gas-phase oxidative addition RhCp(CO) + GeH4 → RhH(GeH3)Cp(CO) by ωB97X-D3(BJ) → Hirshfeld partial charge on the Rh atom of the first reactant 0.22 e, second reactant's reacting Ge–H bond length 1.53 angstrom, MBO(Ge–H) for the reacting bond in the second reactant 0.96, germanium partial charge in reactant 2 (Hirshfeld scheme) 0.24 e